First-principles data

monoclinic HfO2 in P21/c, hafnium self-interstitial (Hf_i), total magnetic moment 0 μB for q = +2 and 1 μB for q = +1 by HISS + one-dimensional multiphonon theory with HSE06 coupling (remark: a lower electronic state was found; near or past the s-wave limit, so it only shows fast capture; such values missed their lab check badly, and real capture can be far faster) -> direct multiphonon electron capture cross-section at 300 K, charge state +2 5.2e-15 cm²